DFT (r2SCAN) run on Li5Ca7Sn11 (Cmcm) finished: ε″ (interband, 3 eV) = 13, ε″ (interband, 5 eV) = 6.3
DFT (r2SCAN) run on La2SiBC (P2_1/m) finished: ε″ (interband, 0.5 eV) = 23, ε″ (interband, 0.75 eV) = 18, ε″ (interband, 1 eV) = 22, ε″ (interband, 1.25 eV) = 17, ε″ (interband, 1.5 eV) = 14, ε″ (interband, 2 eV) = 11
DFT (r2SCAN) run on ordered SrMg0.8Zn0.2 (P4/mmm) finished: ε″ (interband, 0.5 eV) = 62, ε″ (interband, 0.75 eV) = 23, ε″ (interband, 1 eV) = 12, ε″ (interband, 1.25 eV) = 9.8, ε″ (interband, 1.5 eV) = 9.5, ε″ (interband, 2 eV) = 11
r2SCAN+rVV10 run on Ba2In2Sb2P (P-1) finished: ε″ (interband, 3 eV) = 12, ε″ (interband, 5 eV) = 6.8
DFT (r2SCAN) run on Fe3Ga (I4/mmm) finished: ε″ (interband, 0.5 eV) = 42, ε″ (interband, 0.75 eV) = 22, ε″ (interband, 1 eV) = 18, ε″ (interband, 1.25 eV) = 17, ε″ (interband, 1.5 eV) = 19, ε″ (interband, 2 eV) = 17
DFT (r2SCAN) run on Sc2RuGa3 (R-3m) finished: ε″ (interband, 0.5 eV) = 63, ε″ (interband, 0.75 eV) = 30, ε″ (interband, 1 eV) = 27, ε″ (interband, 1.25 eV) = 27, ε″ (interband, 1.5 eV) = 21, ε″ (interband, 2 eV) = 15
DFT (r2SCAN) run on ordered TaGa1.5Al0.5 (C2/m) finished: ε″ (interband, 0.5 eV) = 52, ε″ (interband, 0.75 eV) = 43, ε″ (interband, 1 eV) = 32, ε″ (interband, 1.25 eV) = 27, ε″ (interband, 1.5 eV) = 27, ε″ (interband, 2 eV) = 25
DFT (r2SCAN) run on Sc3RhN (Cmcm) finished: ε″ (interband, 3 eV) = 12, ε″ (interband, 5 eV) = 8.0
r2SCAN+rVV10 run on Sr2Pt2Sb (Immm) finished: ε″ (interband, 3 eV) = 9.2, ε″ (interband, 5 eV) = 7.1
DFT (r2SCAN) run on V5W4Mn (P4/mmm) finished: ε″ (interband, 3 eV) = 21, ε″ (interband, 5 eV) = 19
DFT (r2SCAN) run on Mg7Bi (Fm-3m) finished: ε″ (interband, 3 eV) = 6.2, ε″ (interband, 5 eV) = 1.4
DFT (r2SCAN) run on In6Sn (R-3) finished: ε″ (interband, 0.5 eV) = 127, ε″ (interband, 0.75 eV) = 53, ε″ (interband, 1 eV) = 38, ε″ (interband, 1.25 eV) = 45, ε″ (interband, 1.5 eV) = 37, ε″ (interband, 2 eV) = 20